β-silicon nitride, at 4 GPa, initial structure P63 | LDA (remark: doubtful: it includes the strain energy of another functional's geometry) | enthalpy relative to the I-43d structure -59.76 meV/atom